Simulation summary

## Ti3CuN2 (space group P63/mmc)
DFT-PBEsol results
C33: 282.4 GPa
C44: 60.28 GPa
ν (Hill average): 0.311
polycrystalline P-wave velocity: 7.273 km/s
polycrystalline shear wave velocity: 3.810 km/s
Θ_D (elastic): 566.4 K

## AgCo2Al3 (space group #123)
DFT (r2SCAN) results
C33: 156.5 GPa
C44: 91.23 GPa
ν (Hill average): 0.294
polycrystalline P-wave velocity: 6.124 km/s
polycrystalline shear wave velocity: 3.308 km/s
Θ_D (elastic): 468.9 K

## CaO (space group #194)
DFT (r2SCAN) results
C33: 209.8 GPa
C44: 62.86 GPa
ν (Hill average): 0.331
lab value: CaO (Fm-3m): Poisson's ratio 0.21 (300 K, isotropic average from elastic moduli)

## ZrWSe2Te2 (space group #156)
rVV10 results
C33: 48.07 GPa
C44: 16.43 GPa
ν (Hill average): 0.246

## Mg3Y2Lu (space group #123)
DFT (r2SCAN) results
C33: 60.95 GPa
C44: 48.22 GPa
ν (Hill average): 0.247

## BaPdGeSi2 (space group #107)
DFT-PBEsol results
C33: 135.6 GPa
C44: 56.97 GPa
directionally averaged bare plasma frequency: 4.793 eV
Drude ħω_p (ab-plane component): 5.298 eV
Drude plasma frequency for light polarized along c: 3.577 eV
ρ × λ (directional average): 16.52 10⁻¹⁶ Ω m²

## ZnLaSn (space group P4/nmm)
DFT-PBEsol results
C33: 114.5 GPa
C44: 23.29 GPa
directionally averaged bare plasma frequency: 3.543 eV
Drude ħω_p (ab-plane component): 3.903 eV
Drude plasma frequency for light polarized along c: 2.684 eV
ρ × λ (directional average): 19.81 10⁻¹⁶ Ω m²

## CsPbBiI6 (space group #149)
DFT (LDA) results
remark: doubtful: it relaxed to a cell whose proportions differ from the given one's by over 8%
C33: 16.12 GPa
C44: 3.66 GPa
ν (Hill average): 0.410
polycrystalline P-wave velocity: 1.851 km/s
polycrystalline shear wave velocity: 0.723 km/s
Θ_D (elastic): 67.50 K